Formula	Space group	Functional	Bulk modulus [GPa]
Ni6ZnAlC2	P4/mmm	MACE-MPA-0 (machine-learned potential)	182